First-principles data

- wurtzite gallium(III) nitride, Ir atom occupying a Ga lattice site, charge 0, spin 1, about Cs symmetry, nucleus: Ga with 4 N at 1.91 to 1.95 Å, 3.25 Å from the atom with the most spin, mean of 2 alike: HSE06 hybrid DFT quadrupole coupling eQVzz/h of ⁶⁹Ga -4.63 MHz, field-gradient asymmetry η 0.07, net spin on the atom (in its Voronoi cell) 0.015 electrons, net s spin on the atom (in its PAW sphere) 0.002 electrons, net p spin on the atom (in its PAW sphere) 0.002 electrons, net d spin on the atom (in its PAW sphere) 0.007 electrons
- beta-Ga2O3 (C2/m), In on Ga's site next to a vacancy of O, charge +1, spin 1/2, on the Ga site with 4 O at a mean 1.84 Å and the O site with 3 Ga at a mean 1.91 Å, about Cs symmetry, nucleus: Ga with 5 O at 1.90 to 2.03 Å, 3.31 Å from the atom with the most spin, mean of 2 alike: PBEsol on HSE06 geometries (remark: this charge is never the stable one) quadrupole coupling eQVzz/h of ⁶⁹Ga 23.0 MHz, net spin on the atom (in its Voronoi cell) 0.060 electrons